Computed values

Experimentally, Li4ZrO4 (monoclinic, Cc) has a density of 3.86 g/cm³. With r²SCAN, we obtain for lithium orthozirconate (Li<sub>4</sub>ZrO<sub>4</sub>) in Cmcm a density of 3.19 g/cm³, an energy above competing phases of 58 meV/atom and a cohesive energy of 5.18 eV/atom.
Experimentally, Sc2Se3 (Fddd) has a density of 4.55 g/cm³ (Sc2S3 type, orthorhombic, 298 K) and a cohesive energy of 4.91 eV per atom (heats of formation). Calculations on scandium(III) selenide (Sc<sub>2</sub>Se<sub>3</sub>) in Fddd with r2SCAN+rVV10 yield a density of 4.55 g/cm³, an energy above competing phases of -99 meV/atom and a cohesive energy of 5.27 eV/atom.